With RPBE//rev-vdW-DF2, we obtain for the reaction Ru(CH<sub>3</sub>)* + O* → Ru(CH<sub>2</sub>)* + OH* on the Ru(0001) surface an activation energy relative to the separately adsorbed reactants of 1.70 eV.
Calculations on the reaction Al(CH3)3F* + MoF5* → Al(CH3)2F* + Mo(CH3)F5* on Mo(321) with r2SCAN+rVV10//rev-vdW-DF2 (remark: the same calculation in rev-vdW-DF2 missed its lab check; a bond is so stretched that an adsorbate may be little more than its pieces; the barrier may be far too high, as the path may not begin at the reactant's lowest pose; only an estimate, as no saddle converged) yield an activation energy relative to the separately adsorbed reactants of 1.10 eV.